CuAu-I GaAlAs2, Ge_As center, chemically ordered alloy
functional: DFT-HSE06
remark: not checked against measurements
max. stable charge state q: 0.00 e
lowest stable defect charge state: -1 e

monoclinic ZrO2, Sn_Zr center, charge +1, spin 1/2, about C1 symmetry, nucleus: O with 1 Sn at 2.03 Å and 2 Zr at 2.06 to 2.17 Å, 2.75 Å from the atom with the most spin
functional: r2SCAN on HSE06 geometries
remark: in a test radical the isotropic part was over 25% off the all-electron value
¹⁷O hyperfine coupling (Axx + Ayy + Azz)/3: -4.33 MHz
¹⁷O axial hyperfine parameter b with A∥ = a + 2b: -6.07 MHz

gas-phase dissociative attachment (e + InF2(NH2) → NH2⁻ + InF2)
functional: r2SCAN-D4//ωB97X-D3(BJ)
remark: not checked against measurements
thermochemical onset at 0 K: 2.11 eV

α-cristobalite SiO2(101) with 4.9 single silanols per nm², ordered monolayer of the silanetriol C8H20O3Si (O-H* + R-Si(OH)3 → O-Si(OH)2R* + H2O, R = octyl), 4.9 molecules per nm², 2 per cell
functional: BEEF-vdW on rev-vdW-DF2 geometries
remark: not checked against measurements; the silanes aren't cross-linked
average reaction energy per adsorbate (uncoated surface and gas as reference, negative = favourable): -1.05 eV

Ti(CH3)CpCl2 adsorbed on Al-terminated γ-TiAl(110)
functional: rev-vdW-DF2
remark: this method missed its lab check
formation energy relative to Ti(s), CH4(g), HCl(g) and H2(g): 1.84 eV

the gas-phase dissociative ionization e⁻ + HfF2(NMe2) → HfF(NMe2) + F⁺ + 2 e⁻
functional: PBE0-D3(BJ)//ωB97X-D3(BJ)
remark: not checked against measurements
thermochemical onset at 0 K: 24.22 eV

amorphous WO3 with 4.1 OH per nm² (a model of tungsten's native oxide), reaction [C4H9O3P]H* + MoCl5 → [C4H9O3P]MoCl4* + HCl at a full inhibitor layer of butylphosphonic acid (bound by BuPO3H2 + OH* → PC4H10O3* + H2O; 1.4 per nm²), 1.46 nm² cell, gas at 10 Pa
functional: transition-state theory on r2SCAN+rVV10
remark: not checked against measurements; no saddle was found; one patch of a glass that a learned potential made; the products lie above the transition state; with estimated vibrations
log10 of the probability of reaction per gas-surface collision at 400 °C: -4.7

CH2CCHCCH* → CH2CCHCC* + H* on Al/Ni-terminated NiAl(110)
functional: optB88-vdW//rev-vdW-DF2
remark: the same calculation in rev-vdW-DF2 missed its lab check
activation energy from the adsorbed reactant: 0.94 eV
Ea,app (from the gas-phase reactant): -1.86 eV

bcc W(110) / 7 atomic planes of N-terminated rock-salt TiN(111) / hcp Ru(0001) junction, layers named in order from the bottom, domain matching 10:9:12 in surface cells, strain within 3.1%, close-packed rows offset in azimuth by 0° then 29° relative to the preceding layer
functional: DFT-PBEsol
remark: the same calculation in r2SCAN missed its lab check; an idealized interface
work of adhesion of the interface between the lower W and the TiN layer: 5.16 J/m²
work of adhesion between the TiN and the upper Ru: 3.32 J/m²

gaseous MoF6⁻, doublet, anion of: molybdenum hexafluoride
functional: ωB97X-D3(BJ)
Hirshfeld charge on Mo: 0.87 e
algebraically smallest Hirshfeld charge of an individual fluorine atom: -0.33 e
highest net charge on an individual fluorine atom from Hirshfeld population analysis: -0.27 e
Hirshfeld atomic spin population of molybdenum: 0.80
minimum Hirshfeld atomic spin population ρs(F): -0.01
max. Hirshfeld spin on any one F atom: 0.06

regular B-N bond near the interface of h-BN on monolayer MoS2, 1.8 Å into the h-BN from interface 1, total charge 0, reaction: among the atoms of B-N + H2, a step that breaks H-H and forms B-H and N-H
functional: r2SCAN+rVV10
remark: one path at one site in one model; a more direct path may be much lower; an end point may not be fully relaxed; may include a change elsewhere in the stack; not checked against measurements
TS energy referenced to the separated reactants, neutral site and gas-phase H2: 2.64 eV

amorphous In-Ga-Zn-O (In:Ga:Zn = 1:3:6), Zn atom (neighbours O at 1.90, 1.97 and 1.98 Å; nearest metal Ga at 2.79 Å; 1.99 Å from the defect) at an O vacancy (charge +1; the missing O was bonded to 1 Ga and 3 Zn; nearest metals Ga at 1.6 Å, Zn at 2.0 Å, Zn at 2.0 Å, Zn at 2.6 Å and Zn at 3.5 Å)
functional: HSE06 on r2SCAN geometries
remark: a learned potential made the glass; this form is never the stable one in HSE06
Ns↑ − Ns↓ in the atom's PAW sphere: 0.020 electrons
p component of the local spin magnetization in the PAW sphere: 0.033 electrons
d contribution to the atomic spin moment inside the PAW sphere: 0.021 electrons

Al8Mo3 (#12), structure optimized with r2SCAN, axes chosen so that c > a > b
functional: r2SCAN + spin-orbit coupling
remark: its Fermi surface is small, so slight doping could change this greatly; it has a gap, or nearly one, in some functional, so may be no metal
average carrier speed at the Fermi level: 2.46 ×10⁵ m/s

ReBr + O⁺ + 2e⁻ channel in the electron ionization of gas-phase ReOBr
functional: B2GP-PLYP-D3(BJ)//ωB97X-D3(BJ)
remark: not checked against measurements; includes a large, rough spin-orbit shift; a ground state's spin is unsure
thermochemical onset at 0 K: 20.71 eV

the aqueous conversion of [Co(C2H4NO2)(H2O)4]⁺ (octahedral, quartet, ligand bound by 1 O on N and 1 carbonyl O, protonated at amide N) to [Co(C2H4NO2)(H2O)3]⁺ (trigonal bipyramidal, quartet, ligand bound by 1 O on N and 1 carbonyl O, protonated at amide N), balanced by liquid water; ligand, in any protonation state: acetohydroxamate
functional: ωB97M-V/SMD//B3LYP-D4 with no outer waters
remark: not checked against measurements
Gibbs energy change under standard-state conditions at 25 °C: 11.1 kJ mol⁻¹

gaseous SeBr4, name: selenium tetrabromide
functional: binary-encounter-Bethe (BEB) theory on Hartree-Fock orbitals with an ωB97M-V threshold
remark: not checked against measurements
Maxwellian EII rate coefficient at kT_e = 2 eV: 6.4e-16 m³/s
Maxwellian EII rate coefficient at kT_e = 3 eV: 5.1e-15 m³/s
Maxwellian EII rate coefficient at kT_e = 5 eV: 3.2e-14 m³/s
Maxwellian EII rate coefficient at kT_e = 10 eV: 1.5e-13 m³/s